DFT results

compound & theory & remark & result \\
\hline
film of crystalline Pt$_{3}$Mo on amorphous hafnium oxide, with 7 interfacial O atoms per nm² & r²SCAN & a learned potential made the glass; this method failed its lab check & EWF 5.753 eV \\
PdCu on a SiGe (001) substrate & r²SCAN & - & interfacial energy γ -0.98 J m-2 \\